{"compound": "Fe7Co8Sn", "space_group": "Pm-3m", "method": "r²SCAN", "volume per atom [Å3/atom]": 11.9}
{"compound": "NaSrNi2Ti8N12", "space_group": "C2/m", "method": "r²SCAN", "remark": "the magnetic order is undecided", "net magnetization [μB/atom]": 0.06}
{"compound": "orthorhombic LaFeO3", "space_group": "Pnma", "system": "(010) surface", "method": "r²SCAN", "E_vac − E_VBM [eV]": 5.20}
{"compound": "Sr2CoRh", "space_group": "R3m", "method": "r²SCAN", "calculated E_gap [eV]": 0.00}
{"compound": "LaFe4Si2", "space_group": "Cmmm", "method": "r²SCAN", "net magnetization [μB/atom]": 1.38}
{"compound": "(101)-oriented CoNiB surface", "space_group": "Pnma", "method": "r²SCAN", "surface energy γ [J m⁻²]": 2.60}
{"compound": "HfSe", "space_group": "P-3m1", "system": "NM calculation", "method": "r²SCAN+rVV10", "volume per atom [Å3/atom]": 24.2}
{"compound": "V3PdSb3", "space_group": "P3_112", "method": "r²SCAN+rVV10", "energy above the convex hull of competing phases [meV/atom]": 30, "DOS(EF) [per eV per atom]": 0.35}